{"compound": "BaIrZn2Ga", "space_group": "P4/mmm, #123", "method": "DFT (r2SCAN)", "PDOS(E_F) of barium 5d orbitals per eV per atom of Ba": 0.79, "PDOS(E_F) of iridium 5d orbitals per eV per atom of Ir": 0.18, "PDOS(E_F) of zinc 3d orbitals per eV per atom of Zn": 0.007, "PDOS(E_F) of gallium 4s orbitals per eV per atom of Ga": 0.004, "PDOS(E_F) of gallium 4p orbitals per eV per atom of Ga": 0.20}
{"compound": "ScZr2NbZn8", "space_group": "R3m", "method": "DFT (r2SCAN)", "PDOS(E_F) of scandium 3d orbitals per eV per atom of Sc": 0.80, "PDOS(E_F) of zirconium 4d orbitals per eV per atom of Zr": 0.89, "PDOS(E_F) of niobium 4d orbitals per eV per atom of Nb": 1.05, "PDOS(E_F) of zinc 3d orbitals per eV per atom of Zn": 0.011}
{"compound": "LiPd3Ga", "space_group": "Cmcm, #63", "method": "DFT (r2SCAN)", "PDOS(E_F) of palladium 4d orbitals per eV per atom of Pd": 0.19, "PDOS(E_F) of gallium 4s orbitals per eV per atom of Ga": 0.054, "PDOS(E_F) of gallium 4p orbitals per eV per atom of Ga": 0.35}
{"compound": "Sr8Rh3RuO16", "space_group": "I-4, #82", "method": "DFT (r2SCAN)", "PDOS(E_F) of strontium 4d orbitals per eV per atom of Sr": 0.025, "PDOS(E_F) of rhodium 4d orbitals per eV per atom of Rh": 1.26, "PDOS(E_F) of ruthenium 4d orbitals per eV per atom of Ru": 0.20, "PDOS(E_F) of oxygen 2p orbitals per eV per atom of O": 0.17}
{"compound": "SrPt2ZnIn", "space_group": "I-4m2, #119", "method": "DFT (r2SCAN)", "PDOS(E_F) of strontium 4d orbitals per eV per atom of Sr": 0.31, "PDOS(E_F) of platinum 5d orbitals per eV per atom of Pt": 0.26, "PDOS(E_F) of zinc 3d orbitals per eV per atom of Zn": 0.007, "PDOS(E_F) of indium 5s orbitals per eV per atom of In": 0.090, "PDOS(E_F) of indium 5p orbitals per eV per atom of In": 0.54}
{"compound": "Pu2C2Br", "space_group": "C2/c, #15", "method": "DFT (r2SCAN)", "PDOS(E_F) of plutonium 6d orbitals per eV per atom of Pu": 0.17, "PDOS(E_F) of plutonium 5f orbitals per eV per atom of Pu": 1.64, "PDOS(E_F) of carbon 2p orbitals per eV per atom of C": 0.10, "PDOS(E_F) of bromine 4p orbitals per eV per atom of Br": 0.021}
{"compound": "Ti6Pt5Cu", "space_group": "C2/m", "method": "DFT (r2SCAN)", "PDOS(E_F) of titanium 3d orbitals per eV per atom of Ti": 0.91, "PDOS(E_F) of platinum 5d orbitals per eV per atom of Pt": 0.24, "PDOS(E_F) of copper 3d orbitals per eV per atom of Cu": 0.21}
{"compound": "Sc2Ir", "space_group": "Pnma", "method": "DFT (r2SCAN)", "PDOS(E_F) of scandium 3d orbitals per eV per atom of Sc": 1.34, "PDOS(E_F) of iridium 5d orbitals per eV per atom of Ir": 0.22}
{"compound": "ordered Hf0.2Zr0.8Co", "space_group": "P4/mmm, #123", "method": "DFT (r2SCAN)", "PDOS(E_F) of hafnium 5d orbitals per eV per atom of Hf": 0.50, "PDOS(E_F) of zirconium 4d orbitals per eV per atom of Zr": 0.68, "PDOS(E_F) of cobalt 3d orbitals per eV per atom of Co": 0.18}
{"compound": "Sc3HfGa4", "space_group": "Pmma, #51", "method": "DFT (r2SCAN)", "PDOS(E_F) of scandium 3d orbitals per eV per atom of Sc": 0.65, "PDOS(E_F) of hafnium 5d orbitals per eV per atom of Hf": 0.88, "PDOS(E_F) of gallium 4s orbitals per eV per atom of Ga": 0.046, "PDOS(E_F) of gallium 4p orbitals per eV per atom of Ga": 0.18}
{"compound": "Zr6IrN4", "space_group": "Cmcm", "method": "DFT (r2SCAN)", "PDOS(E_F) of zirconium 4d orbitals per eV per atom of Zr": 0.48, "PDOS(E_F) of iridium 5d orbitals per eV per atom of Ir": 0.46, "PDOS(E_F) of nitrogen 2p orbitals per eV per atom of N": 0.093}
{"compound": "Sc3AgN", "space_group": "I4/mcm, #140", "method": "DFT (r2SCAN)", "PDOS(E_F) of scandium 3d orbitals per eV per atom of Sc": 1.07, "PDOS(E_F) of silver 4d orbitals per eV per atom of Ag": 0.062, "PDOS(E_F) of nitrogen 2p orbitals per eV per atom of N": 0.046}
{"compound": "Eu2RhAl4Ge2", "space_group": "I4/mmm, #139", "method": "DFT (r2SCAN)", "PDOS(E_F) of europium 5d orbitals per eV per atom of Eu": 0.64, "PDOS(E_F) of europium 4f orbitals per eV per atom of Eu": 0.68, "PDOS(E_F) of rhodium 4d orbitals per eV per atom of Rh": 0.15, "PDOS(E_F) of aluminum 3p orbitals per eV per atom of Al": 0.21, "PDOS(E_F) of germanium 4s orbitals per eV per atom of Ge": 0.012, "PDOS(E_F) of germanium 4p orbitals per eV per atom of Ge": 0.26}
{"compound": "MgPd2Si", "space_group": "Pnma, #62", "method": "DFT (r2SCAN)", "PDOS(E_F) of palladium 4d orbitals per eV per atom of Pd": 0.21, "PDOS(E_F) of silicon 3p orbitals per eV per atom of Si": 0.54}
{"compound": "Ni4B3", "space_group": "C2/c", "method": "DFT (r2SCAN)", "PDOS(E_F) of nickel 3d orbitals per eV per atom of Ni": 0.49, "PDOS(E_F) of boron 2p orbitals per eV per atom of B": 0.19}
{"compound": "Sr2Pt3Zn4", "space_group": "Cmce, #64", "method": "DFT (r2SCAN)", "PDOS(E_F) of strontium 4d orbitals per eV per atom of Sr": 0.50, "PDOS(E_F) of platinum 5d orbitals per eV per atom of Pt": 0.18, "PDOS(E_F) of zinc 3d orbitals per eV per atom of Zn": 0.008}
{"compound": "Sr2NiZn6Ga", "space_group": "R-3m, #166", "method": "DFT (r2SCAN)", "PDOS(E_F) of strontium 4d orbitals per eV per atom of Sr": 0.71, "PDOS(E_F) of nickel 3d orbitals per eV per atom of Ni": 0.60, "PDOS(E_F) of zinc 3d orbitals per eV per atom of Zn": 0.009, "PDOS(E_F) of gallium 4s orbitals per eV per atom of Ga": 0.023, "PDOS(E_F) of gallium 4p orbitals per eV per atom of Ga": 0.41}
{"compound": "UCo2Zn20", "space_group": "Fd-3m, #227", "method": "DFT (r2SCAN)", "PDOS(E_F) of uranium 6d orbitals per eV per atom of U": 0.68, "PDOS(E_F) of uranium 5f orbitals per eV per atom of U": 1.69, "PDOS(E_F) of cobalt 3d orbitals per eV per atom of Co": 0.70, "PDOS(E_F) of zinc 3d orbitals per eV per atom of Zn": 0.006}
{"compound": "CeU4O10", "space_group": "R-3m, #166", "method": "r2SCAN+U", "PDOS(E_F) of cerium 5d orbitals per eV per atom of Ce": 0.007, "PDOS(E_F) of cerium 4f orbitals per eV per atom of Ce": 3.67, "PDOS(E_F) of uranium 6d orbitals per eV per atom of U": 0.015, "PDOS(E_F) of uranium 5f orbitals per eV per atom of U": 0.55, "PDOS(E_F) of oxygen 2p orbitals per eV per atom of O": 0.048}
{"compound": "SrCaGe3", "space_group": "Cmcm", "method": "DFT (r2SCAN)", "PDOS(E_F) of strontium 4d orbitals per eV per atom of Sr": 0.22, "PDOS(E_F) of calcium 3d orbitals per eV per atom of Ca": 0.27, "PDOS(E_F) of germanium 4s orbitals per eV per atom of Ge": 0.055, "PDOS(E_F) of germanium 4p orbitals per eV per atom of Ge": 0.29}
{"compound": "MnAu7", "space_group": "I4/mmm", "method": "DFT (r2SCAN)", "PDOS(E_F) of manganese 3d orbitals per eV per atom of Mn": 0.22, "PDOS(E_F) of gold 5d orbitals per eV per atom of Au": 0.077}
{"compound": "ZrPt5Ga", "space_group": "P4/mmm, #123", "method": "DFT (r2SCAN)", "PDOS(E_F) of zirconium 4d orbitals per eV per atom of Zr": 0.17, "PDOS(E_F) of platinum 5d orbitals per eV per atom of Pt": 0.24, "PDOS(E_F) of gallium 4s orbitals per eV per atom of Ga": 0.024, "PDOS(E_F) of gallium 4p orbitals per eV per atom of Ga": 0.13}
{"compound": "Ti6IrSn2", "space_group": "P-62m, #189", "method": "DFT (r2SCAN)", "PDOS(E_F) of titanium 3d orbitals per eV per atom of Ti": 0.59, "PDOS(E_F) of iridium 5d orbitals per eV per atom of Ir": 0.26, "PDOS(E_F) of tin 5s orbitals per eV per atom of Sn": 0.007, "PDOS(E_F) of tin 5p orbitals per eV per atom of Sn": 0.11}
{"compound": "SrY3Rh8", "space_group": "R3m, #160", "method": "DFT (r2SCAN)", "PDOS(E_F) of strontium 4d orbitals per eV per atom of Sr": 0.21, "PDOS(E_F) of yttrium 4d orbitals per eV per atom of Y": 0.31, "PDOS(E_F) of rhodium 4d orbitals per eV per atom of Rh": 0.61}